tetragonal SrLaPt (P4/mmm) by DFT (r2SCAN) → width of the photon-energy range with hyperbolic dispersion 0.00 eV, mean interband ε″ (800–2500 nm) 24
LaSc2Zn (P4/mmm) by DFT (r2SCAN) → width of the photon-energy range with hyperbolic dispersion 0.22 eV, mean interband ε″ (800–2500 nm) 36